| compound | symmetry | case | method | theoretical Eg^dir [eV] |
|---|---|---|---|---|
| Rb4GaI5 | I4 | (100) surface, 11.2 Å thick layer | HSE | 4.088 |
| B5PAs2Sb2 | Imm2 | (010) surface, 6.9 Å thick layer | HSE | 1.253 |